{"formula": "amorphous In-Zn oxide (In:Zn = 2:1)", "case": "O atom (bonded to 2 In and 2 Zn; 3.26 Å from the defect) at an O vacancy (charge +2; the missing O was bonded to 1 In and 3 Zn; nearest metals Zn at 1.9 Å, Zn at 2.3 Å, Zn at 2.4 Å, In at 2.5 Å and In at 3.3 Å)", "xc": "r2SCAN", "remark": "such values missed their lab check; a learned potential made the glass", "quadrupole coupling C_Q of ¹⁷O [MHz]": 1.87, "field-gradient asymmetry η": 0.71}
{"formula": "beta-Si3N4", "sg": "P63/m", "case": "Tc on Si's site, net spin 0 μB at charge -3 and 1 μB at charge -4, in a metastable form at charge -4", "xc": "HSE06", "remark": "one charge is never the lowest (negative U); an unsure charge correction", "transition level above valence band (-3/-4) [eV]": 5.76, "transition level below conduction band (-3/-4) [eV]": 0.01}
{"formula": "a shorted capacitor of wurtzite Al0.67Sc0.33N (0001) between Ti-ended TiN(111) electrodes", "case": "8 cation planes thick, ordered alloy with zigzag chains of the rarer cation, rock-salt TiN strained to fit the film, abrupt single-domain model, polarized from bottom to top, with one N vacancy in the layer of cation plane 3 from the bottom, one per 55 Å², neutral cell", "xc": "PBEsol on r2SCAN+rVV10 geometries", "remark": "not checked against measurements; the electrode is strained by up to 5.6%", "vacancy formation energy (relative to N2 at 0 K, uncorrected) [eV]": 4.39}
{"formula": "Ca-Sn co-doped wurtzite AlN with 8.33% Ca and 8.33% Sn on the cation sites", "case": "0 GPa, one Al₄₀Ca₄Sn₄N₄₈ quasirandom supercell, spatially uniform +P to −P switching through P6_3/mmc", "xc": "PBEsol", "remark": "not checked against measurements", "switching barrier [meV per formula unit]": 203.8, "energy of the reversed state relative to the start, with the dopants left in place [meV per formula unit]": 5.7, "spontaneous polarization (half the charge switched along c) [μC/cm²]": 126.3}